First-principles data

| compound | system | functional | remark | result |
|---|---|---|---|---|
| AlN | nearest-neighbor V$_\text{Al}$–Y$_\text{Al}$ pair, net charge -3 e | r2SCAN meta-GGA | such values missed their lab check | initial-state N 1s binding-energy shift from the perfect crystal (one atom 4.1 Å from the defect's centre) -1.21 eV |
| β-Si$_{3}$N$_{4}$ | nearest-neighbor Mg$_\text{Si}$–Hf$_\text{Si}$ pair, net charge 0 e | r2SCAN meta-GGA | such values missed their lab check | initial-state N 1s binding-energy shift from the perfect crystal (one atom 3.2 Å from the defect's centre) 0.83 eV; initial-state N 1s binding-energy shift from the perfect crystal (one atom 3.3 Å from the defect's centre, the 3rd highest in value of 3 sorts there) -1.80 eV; initial-state N 1s binding-energy shift from the perfect crystal (one atom 3.3 Å from the defect's centre, the 2nd highest in value of 3 sorts there) -0.73 eV; initial-state N 1s binding-energy shift from the perfect crystal (one atom 3.3 Å from the defect's centre, the highest in value of 3 sorts there) 0.35 eV; initial-state Si 2p binding-energy shift from the perfect crystal (one atom 3.4 Å from the defect's centre) 0.72 eV; initial-state Si 2p binding-energy shift from the perfect crystal (mean over 2 atoms 4.0 Å from the defect's centre) -0.68 eV |